Simulation summary

[HSEsol] Cd10GdNaO8S4 in P1, no. 1 (remark: the magnetic order is undecided): max. atomic moment = 6.83 Bohr magnetons, spontaneous magnetization = 0.18 T, E(lowest non-FM order) − E(FM) = 0.0 meV per magnetic atom
[DFT-r2SCAN] Th3Co3Sb4 in I-43d: max. atomic moment = 1.08 Bohr magnetons, spontaneous magnetization = 0.16 T, magnitude of the spin polarization at the Fermi level = 100 %, E(lowest non-FM order) − E(FM) = 22 meV per magnetic atom